Calculated properties

r2SCAN run on La5Zn2Sn5 (C2/m) finished: stiffness matrix element C44 = 30.7 GPa, stiffness matrix element C55 = 16.5 GPa, stiffness matrix element C66 = 44.1 GPa, stiffness matrix element C15 = -0.3 GPa, stiffness matrix element C25 = -15.7 GPa, stiffness matrix element C35 = 6.9 GPa
r2SCAN run on Ca4Ni2RhC5 (C2/m) finished: stiffness matrix element C46 = 1.9 GPa
r2SCAN+U run on BaCuCrF7 (Cc, monoclinic) finished: stiffness matrix element C44 = 37.6 GPa, stiffness matrix element C55 = 34.1 GPa, stiffness matrix element C66 = 27.5 GPa, stiffness matrix element C15 = 4.1 GPa, stiffness matrix element C25 = -0.1 GPa, stiffness matrix element C35 = 8.0 GPa
r2SCAN+rVV10 run on Ba4Bi2O (P2_1/m, monoclinic) finished: stiffness matrix element C44 = 17.1 GPa, stiffness matrix element C55 = 17.4 GPa, stiffness matrix element C66 = 10.8 GPa, stiffness matrix element C15 = -15.6 GPa, stiffness matrix element C25 = 0.2 GPa, stiffness matrix element C35 = 2.6 GPa
r2SCAN run on Y5InGa2 (I4/mcm, tetragonal) finished: stiffness matrix element C11 = 112 GPa, stiffness matrix element C12 = 29.2 GPa, stiffness matrix element C13 = 44.8 GPa, stiffness matrix element C33 = 81.9 GPa, stiffness matrix element C44 = 50.0 GPa, stiffness matrix element C66 = 41.4 GPa
r2SCAN+rVV10 run on CrSe3 (P2_1/m, monoclinic) finished: stiffness matrix element C46 = 6.3 GPa
r2SCAN+rVV10 run on C9H3Co2FO6 (C2/c, monoclinic) finished: stiffness matrix element C11 = 34.8 GPa, stiffness matrix element C12 = 35.5 GPa, stiffness matrix element C13 = 34.2 GPa, stiffness matrix element C22 = 185 GPa, stiffness matrix element C23 = 55.1 GPa, stiffness matrix element C33 = 136 GPa
r2SCAN run on Ba2In2Ge (C2/m, monoclinic) finished: stiffness matrix element C46 = -0.1 GPa